[r²SCAN] Si at the Σ13 (431)[-111] symmetric tilt grain boundary in bcc Mo, substituting for Mo 2.3 Å from the boundary plane, one solute atom per 1.01 nm² (remark: this method missed its lab check): E_seg vs. substitutional solute in bulk Mo (E_seg < 0: segregation favored) = -0.25 eV
[GGA-PBEsol] Si-segregated Mo(110)/Ti(0001) coincidence interface, 1.05 nm² of interface per solute atom, supercell with 15:14 surface cells, rotation angle 0.4°, in-plane strains in Ti of 1.4% and -0.6% (remark: not checked against measurements; an idealized interface, with no sites tried inside the Ti; the partner has distorted): energy change on moving the solute from a substitutional site in bulk Mo to the most stable segregation site = -1.46 eV
[r²SCAN] Co segregant at the O-terminated Mo(110)/SiO2(0001) coincidence interface (SiO2 as α-quartz), energetically preferred interstitial site, solute coverage of one atom per 1.19 nm², surface unit cells matched 17:6, relative rotation 4.7°, -0.9% and -4.3% strain on SiO2 (remark: not checked against measurements; an idealized interface, with no sites tried inside the SiO2; the partner has distorted): E_seg vs. substitutional solute in bulk Mo (E_seg < 0: segregation favored) = -0.88 eV
[r²SCAN] S at the Mo(110)/β-Si3N4(0001) coincidence interface, substituting on the most compressed Mo site, one solute atom per 1.05 nm², matched at 15:2 surface cells, rotated by 19.5°, Si3N4 strained by 3.6% and 1.5% (remark: not checked against measurements; an idealized interface, with no sites tried inside the Si3N4): E_seg vs. substitutional solute in bulk Mo (E_seg < 0: segregation favored) = -1.20 eV
[r²SCAN] P at the coincidence interface of Mo(110) with TiN(001), substituting for Mo 1.5 Å from the interface plane, one solute atom per 0.84 nm², matched at 12:10 surface cells, rotated by 26.2°, TiN strained by -1.9% and -4.1% (remark: not checked against measurements; an idealized interface, with no sites tried inside the TiN; the solute relaxes over 1 Å off that site): E_seg vs. substitutional solute in bulk Mo (E_seg < 0: segregation favored) = -1.44 eV
[GGA-PBEsol] Cl segregant at the Ta-terminated Mo(110)/WC-type TaN(0001) coincidence interface, area per solute 1.05 nm², supercell with 15:14 surface cells, rotation angle 0.4°, in-plane strains in TaN of 1.4% and -0.7% (remark: not checked against measurements; an idealized interface, with no sites tried inside the TaN): energy change on moving the solute from a substitutional site in bulk Mo to the most stable segregation site = -0.40 eV
[r²SCAN] Si-segregated Mo(110)/Ru(0001) coincidence interface, on the Mo site 1.2 Å from the interface, 1 solute atom per 1.05 nm², 15:16 surface cell match, 24.7° rotation, Ru strained by 3% and 0.9% (remark: not checked against measurements; an idealized interface, with no sites tried inside the Ru): E_seg vs. substitutional solute in bulk Mo (E_seg < 0: segregation favored) = -0.33 eV